First-principles data

Calculations on enargite-type Cu<sub>3</sub>PSe<sub>4</sub>(010)/hexagonal ZnS(10-10) [4H polytype] with r2SCAN+rVV10 with HSE06 band edges yield a valence-band offset (Cu<sub>3</sub>PSe<sub>4</sub> minus ZnS) of 1.37 eV and a conduction-band offset (Cu<sub>3</sub>PSe<sub>4</sub> minus ZnS) of -1.00 eV.